WC gives monoclinic LiNbSO [#12] (remark: doubtful: it includes the strain energy of another functional's geometry) an E$_{form}$ of -1.88 eV per atom.